formula  symmetry  system  functional  remark  result
SnAl<sub>4</sub>SiS<sub>2</sub>  I-4  -  mBEEF  -  hole effective mass (harmonic mean over directions) 0.452 m0
CuCsSe  P6<sub>3</sub>/mmc  -  PBEsol  -  hole effective mass (harmonic mean over directions) 0.146 m0; G<sub>VRH</sub> 22.62 GPa; Young's modulus (Voigt–Reuss–Hill average) 56.91 GPa; c<sub>11</sub> 87.05 GPa; c<sub>12</sub> 34.01 GPa
Sn<sub>2</sub>H<sub>7</sub>N<sub>3</sub>O<sub>2</sub>  P-1  -  r²SCAN+D3(BJ)  doubtful  hole effective mass (harmonic mean over directions) 1.578 m0
AlBN<sub>2</sub>  P-4m2  +1.5% biaxial strain in the (110) plane  WC  -  hole effective mass (harmonic mean over directions) 0.853 m0